{"compound": "a-HfO2–crystalline NbTaN2 interface, interfacial oxygen 7 nm⁻²", "method": "r²SCAN", "remark": "a learned potential made the glass; this method failed its lab check", "gate electrode EWF [eV]": 5.128}
{"compound": "interface of LaLuO3 with LaScO3, strained to BaSnO3 (001)", "method": "a dielectric-dependent hybrid with spin–orbit coupling", "valence band offset Ev(LaLuO3) − Ev(LaScO3) [eV]": 0.273, "calculated band gap Eg of LaLuO3 [eV]": 6.608, "calculated band gap Eg of LaScO3 [eV]": 6.044}
{"compound": "a-ZrO2–MoZr interface", "method": "r²SCAN", "remark": "a learned potential made the glass", "vacuum work function of the electrode cleaved from the insulator [eV]": 3.546, "unrelaxed interfacial separation energy per unit area [J m⁻²]": 3.724}
{"compound": "film of V3Pd on ZnO(10-10)", "method": "r2SCAN with HSE06 band edges", "remark": "this method failed its lab check", "ΦBn [eV]": -0.04, "ΦBp [eV]": 2.54}